DFT results

BiSbTe5 (space group Cm) | rVV10 | mean distance from Sb to its 3 nearest neighbours 2.968 Å | mean distance from Bi to its 3 nearest neighbours 3.048 Å
In4BiSb3S12 (space group Pm) | r2SCAN | mean distance from Sb to its 3 nearest neighbours 2.551 Å | mean distance from Bi to its 3 nearest neighbours 2.640 Å
Ba3Hf3Sb2P4 (space group P-1) | r2SCAN | mean distance from Sb to its 3 nearest neighbours 2.956 Å